First-principles data

PET-OMat-S (machine-learned potential) run on Ba2HfTe4 (space group I4/mmm) finished: atomic volume = 38.9 Å^3/atom